First-principles data

Q: What does DFT-PBEsol give for TaNi3AlGa (space group Pmmm)?
A: The theoretical band gap is 0.00 eV.

Q: What does SOGGA give for YNiS3 (space group Pnma) (under biaxial strain of -2% in the (001) plane)?
A: The electronic density of states near the Fermi level (within about 0.4 eV) is 0.508 states/eV per atom.